rev-vdW-DF2//r2SCAN+rVV10 gives the removal of one surface atom as SiCl(g) on Si(100)-(2×1):Cl with one Cl on each dimer atom (1.18 nm² cell) (remark: not checked against measurements; an upper bound) a removal energy at the easiest site found, with any ligands taken from the surface of 5.74 eV. RPBE//r2SCAN+rVV10 gives the removal of one surface atom as H2O(g) on fluorinated (0001)-oriented α-phase Al2O3 with 15.3 bridging F nm⁻², loaded with 5.8 HF nm⁻² (1.37 nm² cell) (remark: not checked against measurements; a rebuilt layer, which a real surface needn't reach; an upper bound) a removal energy at the easiest site found, with any ligands taken from the surface of 1.14 eV. HSE06//r2SCAN+rVV10 predicts that the removal of one surface atom as TiCl4(g) on anatase TiO2(101), initially without adsorbates, modified by swapping 2.6 O per square nanometre for 2 Cl apiece (1.16 nm² cell) (remark: not checked against measurements; an upper bound) has a removal energy at the easiest site found, with any ligands taken from the surface of 4.74 eV. r2SCAN+rVV10 predicts that the removal of one surface atom as AlCl3(g) on initially bare Al(110), after adsorbing 8.9 Cl per nm² (0.90 nm² cell) (remark: not checked against measurements; a rebuilt layer, which a real surface needn't reach; an upper bound) has a removal energy at the easiest site found, with any ligands taken from the surface of 1.44 eV. HSE06//r2SCAN+rVV10 gives the removal of one surface atom as SiF3(g) on Si0.5Ge0.5(100)-(2×1), with one H on each dimer atom, after adsorbing 2.4 HF per nm² (1.23 nm² cell) (remark: not checked against measurements; a rebuilt layer, which a real surface needn't reach; an upper bound; one random arrangement of the alloy) a removal energy at the easiest site found, with any ligands taken from the surface of 2.92 eV. RPBE//r2SCAN+rVV10 predicts that the removal of one surface atom as SiF4(g) on restructured surface of fluorine-containing amorphous SiO2 following exchange of 1.4 oxygen atoms per nm² for 2 F apiece (1.45 nm² cell) (remark: not checked against measurements; an upper bound; one patch of a glass that a learned potential made) has a removal energy at the easiest site found, with any ligands taken from the surface of 5.83 eV. HSE06//r2SCAN+rVV10 gives the removal of one surface atom as CF4(g) on 4H-SiC(0001), with one OH on each top Si atom, after replacing 6.1 OH per nm² by F (0.98 nm² cell) (remark: not checked against measurements; an upper bound; on the hexagonally stacked one of this polytype's two terraces; the starting surface has a lower form) a removal energy at the easiest site found, with any ligands taken from the surface of 15.86 eV. RPBE//r2SCAN+rVV10 predicts that the removal of one surface atom as Cu(g) on initially clean Cu(111) after adsorption of 4.6 N atoms per nm² (0.66 nm² cell) (remark: not checked against measurements; a rebuilt layer, which a real surface needn't reach; an upper bound) has a removal energy at the easiest site found, with any ligands taken from the surface of 3.45 eV. r2SCAN+rVV10 gives the removal of one surface atom as HfBr4(g) on HBr/a-HfO2 (coverage 5.0 nm⁻², clean starting surface) (1.20 nm² cell) (remark: not checked against measurements; a rebuilt layer, which a real surface needn't reach; an upper bound; one patch of a glass that a learned potential made) a removal energy at the easiest site found, with any ligands taken from the surface of 4.50 eV. rev-vdW-DF2//r2SCAN+rVV10 predicts that the removal of one surface atom as SnF4(g) on SnO2(110) (rutile, fluorinated, 4.7 terminal + 4.7 bridging F per nm²) after 1:2 replacement of O by F at 0.8 O sites per nm² (1.29 nm² cell) (remark: not checked against measurements; a rebuilt layer, which a real surface needn't reach; an upper bound; sensitive to the slab's thickness) has a removal energy at the easiest site found, with any ligands taken from the surface of 5.19 eV. rev-vdW-DF2//r2SCAN+rVV10 gives the removal of one surface atom as Ru(g) on bare RuAl(110) following fluorine adsorption, 23.9 × 10¹⁴ cm⁻² F added (1.00 nm² cell) (remark: not checked against measurements; a rebuilt layer, which a real surface needn't reach; an upper bound; r2SCAN+rVV10's magnetism here may be an artefact) a removal energy at the easiest site found, with any ligands taken from the surface of 6.83 eV. HSE06//r2SCAN+rVV10 gives the removal of one surface atom as GeH2(g) on initially bare Ge(100), with buckled dimers (p(2×2)), after adsorbing 3.1 H per nm² (1.28 nm² cell) (remark: not checked against measurements; an upper bound) a removal energy at the easiest site found, with any ligands taken from the surface of 4.70 eV. RPBE//r2SCAN+rVV10 gives the removal of one surface atom as AgCl(g) on initially clean Ag(100) after adsorption of 12.0 Cl atoms per nm² (1.33 nm² cell) (remark: not checked against measurements; a rebuilt layer, which a real surface needn't reach; an upper bound) a removal energy at the easiest site found, with any ligands taken from the surface of 0.88 eV. rev-vdW-DF2//r2SCAN+rVV10 gives the removal of one surface atom as In(g) on initially bare InP(110), after adsorbing 10.9 F per nm² (1.47 nm² cell) (remark: not checked against measurements; a rebuilt layer, which a real surface needn't reach; an upper bound) a removal energy at the easiest site found, with any ligands taken from the surface of 4.50 eV. rev-vdW-DF2//r2SCAN+rVV10 gives the removal of one surface atom as MoCl4(g) on initially clean Mo(110) after adsorption of 7.2 Cl atoms per nm² (0.84 nm² cell) (remark: not checked against measurements; an upper bound) a removal energy at the easiest site found, with any ligands taken from the surface of 8.89 eV.